formula & space group & system & functional & result \\
\hline
TeSO$_{4}$ & C2/c, monoclinic & under 2 GPa & HSE06+D3 & mean atomic volume 17.2 Å³ per atom \\
Sr$_{2}$GaTe$_{4}$ & P2$_{1}$/m, monoclinic & - & r²SCAN & volumetric mass density 5.241 g cm⁻³; mean nearest-neighbour (NN) spacing 2.837 Å; a 8.033 Å; lattice parameter b 6.651 Å; cell length c 9.365 Å; β angle of the conventional unit cell 107.0 ° \\